Calculated properties

RPBE predicts that coherently strained Re on Nb(100) (remark: the same calculation in r2SCAN+rVV10 missed its lab check on wetting) has an incremental formation energy per atom of layer 1 vs. unstrained bulk metal (negative values indicate wetting) of 0.40 eV, a formation energy per atom of monolayer 2 relative to the unstrained bulk metal of 0.32 eV, a formation energy per atom of monolayer 3 relative to the unstrained bulk metal of 0.17 eV, a Δγ for the first monolayer, bulk-metal reference of 0.58 J m-2, an energy released per atom on forming the first monolayer from free gas-phase atoms (positive if exothermic) of 6.64 eV and an energy per film atom to move the first monolayer from on top of the substrate to just below its top layer of -0.72 eV.

a collision-limit estimate on ωB97M(2)//PBE0-D3(BJ) gives the gas-phase reaction Al(nPr)Cl2 → AlCl2 + nPr (remark: not checked against measurements) a log10 of an upper bound on the high-pressure rate constant in s⁻¹ at 200 °C of -17.7, a log10 of an upper bound on the high-pressure rate constant in s⁻¹ at 300 °C of -11.2 and a log10 of an upper bound on the high-pressure rate constant in s⁻¹ at 400 °C of -6.7.

r2SCAN+rVV10 gives vacancy-compensated La-doped Pca2₁ ZrO$_2$, La on 6.25% of cation sites and vacancies on 1.56% of O sites (ε$_{biax}$ = -3%, (001) film, one Zr$_{30}$La$_2$O$_{63}$ SQS, monodomain, axes: 1 long, 3 along P (P = 0 in fluorite)) (remark: not checked against measurements) a piezoelectric stress constant e31 of -0.44 C m⁻², a piezoelectric stress constant e32 of -1.87 C m⁻², a piezoelectric stress constant e15 of 0.02 C m⁻² and a piezoelectric stress constant e24 of 0.80 C m⁻².

transition-state theory on r2SCAN+rVV10 predicts that the reaction aniline → NHPh* + H* (by N-H scission, opening one of the surface's Si-O bonds) on dried amorphous SiO2, with strained, exposed Si and 1.4 free OH per nm² (1.45 nm² cell, gas at 10 Pa) (remark: this method missed its lab check on sticking probabilities; one patch of a glass that a learned potential made; the slab has a lower form) has an E$_a$(from adsorbed state, 250 °C) in the Arrhenius rate law of 0.59 eV, a log10 of the attempt frequency for reaction from the adsorbed state in s⁻¹ at 250 °C of 13.1, a log10[k(250 °C)/s⁻¹] for the adsorbed precursor state reacting of 7.4, a log10 of the backward rate constant (s⁻¹) at 250 °C of 4.4 and a log10(forward TOF / s⁻¹) at 250 °C, without the back reaction of 4.4.

rev-vdW-DF2//r2SCAN+rVV10 predicts that the reaction O-[C3H9Si]* + HfCl4 → O-HfCl3* + [C3H9Si]Cl at a full inhibitor layer of (dimethylamino)trimethylsilane (bound by SiMe3(NMe2) + H* → SiC3H9* + C2H7N; 2.5 per nm²), less one molecule per cell, on OH-terminated amorphous HfO$_2$ (6.7 OH nm⁻²) (surface cell area 1.19 nm²) (remark: not checked against measurements; one patch of a glass that a learned potential made) has an energy of the transition state with respect to the separated reactants of 0.10 eV, a surface reaction barrier starting from the adsorbed state of 2.16 eV, an energy change of reaction from isolated reactants to adsorbed products of -1.01 eV and an energy of the separated products relative to the separated reactants of -0.39 eV.

r2SCAN+rVV10 predicts that the reaction N-H* + HfCl4 → N-HfCl3* + HCl on AlN(0001) slab in which three of every four top aluminum atoms carry NH$_2$ and the fourth carries NH$_3$ (surface cell area 1.00 nm²) (remark: the polar slab has an unscreened field) has a Bader atomic charge of the H atom taking part in the reaction, at the transition state of 0.39 e, a Bader atomic charge of the Hf atom taking part in the reaction, at the transition state of 2.55 e and a Bader atomic charge of the Cl atom taking part in the reaction, at the transition state of -0.52 e.

DFT-r2SCAN predicts that an In atom (bonded to 5 O; 2.96 Å from the defect) at interstitial H (charge -1; as a hydroxyl; nearest metals Ga at 2.4 Å, In at 2.7 Å, In at 2.8 Å, Zn at 3.0 Å and In at 3.0 Å) in amorphous phase of In-Ga-Zn-O with 1:1:2 cation stoichiometry (remark: not checked against measurements; a learned potential made the glass; it may ionize in a larger cell; metals trap two of the electrons, and in HSE06 such forms are almost never as stable as charge +1; includes a lasting rearrangement of the glass; without the cell's charged background, about 0.2 eV higher per unit of positive charge; with the core hole its sign may differ) has an initial-state contribution to the In 1s binding energy shift from the average over In atoms in the defect-free film of 0.22 eV and an initial-state ΔBE(In 1s) vs. the same atom without the defect of 0.35 eV.

DFT-PBEsol gives Cl incorporated on an interfacial Al lattice site in a commensurate Al$_3$Sc(111)/Ti(0001) heterostructure (solute coverage 1 atom per 0.87 nm², 1:4 coincidence cell, 0° rotation, Ti strained -1.6% and -1.6%) (remark: the same calculation in r2SCAN missed its lab check; an idealized interface, with no sites tried inside the Ti; the conductor would break within itself first) a solute-induced change in the work of separation per solute atom in the Rice-Wang model, solute on the Al$_3$Sc side after fracture (negative = embrittling) of -1.65 eV.

LAK on r2SCAN geometries gives an In atom (bonded to 5 O; 3.89 Å from the defect) at interstitial H (charge -1; as H on metal; nearest metals Ga at 1.6 Å, Ga at 2.5 Å, In at 2.7 Å, Ga at 3.2 Å and Ga at 3.8 Å) in amorphous InGaZnO4 of low density (5.24 g/cm³) (remark: such values missed their lab check, which had only other elements; a learned potential made the glass; usually not the lowest form at this charge) a ¹¹⁵In nuclear quadrupole coupling constant (C_Q) of -136 MHz.

harmonic transition-state theory on RPBE//rev-vdW-DF2 predicts that the surface step MoO$_2$I$_2$* + H* → MoO$_2$I* + HI* on the (321) face of molybdenum (remark: only an estimate, as no saddle converged) has a lg(k$_f$/s⁻¹) at 200 °C, site-normalised, unit coverages of -10.2, a lg(k$_f$/s⁻¹) at 300 °C, site-normalised, unit coverages of -6.0 and a lg(k$_f$/s⁻¹) at 400 °C, site-normalised, unit coverages of -3.1.

RPBE//r2SCAN+rVV10 predicts that the reaction MoOF4 → MoF4* + O* on bare Ru(0001) (1.01 nm² cell) (remark: r2SCAN+rVV10 missed its lab check on barriers; a lower path may exist; a structure isn't fully relaxed; an unconfirmed saddle; the adsorbed molecule has a nearly broken bond) has a surface reaction barrier starting from the adsorbed state of 0.50 eV.

DFT-HSE06 predicts that a Ga dangling bond (backed by three N) with Ge in place of the Ga near the interface of Al2SiO5 on GaN(0001) (0.8 Å into the GaN from interface 1, the Ga face, (0001), of GaN against Al2SiO5) (remark: one site in one model) has a net spin moment of the cell at charge 0 of 0.00 μB, a nearest-neighbour distance of the Ge atom (Ge–N), q = 0 of 2.022 Å and a net atomic charge on the Ge atom from IAO population analysis, charge state 0 of 0.67 e.